Calculated properties

PBEsol predicts that MgKSb (P4/nmm) has a me* of 0.28 m_0.
LAK predicts that YAlN2 (P3m1) has a me* of 0.35 m_0.
PBE predicts that cesium oxide (Cs₂O) (R3̄m) (applied [0001]–[11̄00] shear of +3%) has a me* of 0.39 m_0.
PBE gives SnCdO2 (P4mm) (at 4.5 GPa) (remark: doubtful: the gap is so narrow that the bands may be inverted) a me* of 0.35 m_0.
PBEsol gives K₂ClBr (R3̄m) ((0001) biaxial strain, ε = +1%) a me* of 0.40 m_0.
r2SCAN gives Sn₃PbBa₂O₉ (P4/mmm) (at a pressure of 5 GPa) a me* of 0.25 m_0.
PBE gives PbCaTe₂ (P4/mmm) ((001) biaxial strain, ε = +1.6%) a me* of 0.14 m_0.
PBE predicts that cubic perovskite lead metastannate (Pm3̄m) has a me* of 0.23 m_0.
PBE+rVV10L gives ZnAl2S4 (Fd-3m) (-0.8% uniaxial strain along [110]) a me* of 0.38 m_0.
LDA predicts that TaNbO5 (P2/m) (at 20 GPa) has a me* of 0.94 m_0.
LDA gives selenium tetrafluoride (SeF₄) (P2₁2₁2₁) (remark: doubtful) a me* of 2.78 m_0.
PBE predicts that potassium sodium niobate (KNaNb₂O₆) (R3m) (applied [0001]–[11̄00] shear of +3.6%) has a me* of 0.64 m_0.
r2SCAN predicts that a 2D form of tin diselenide (SnSe₂) has a me* of 0.33 m_0.
PBEsol+U gives TiHfPbMgO₆ (F4̄3m) a me* of 0.45 m_0.
PBEsol gives lithium thioantimonite (Li₃SbS₃) (R3c) a me* of 0.53 m_0.
PBEsol gives ZnBe₃O₃Se (Pm) a me* of 0.36 m_0.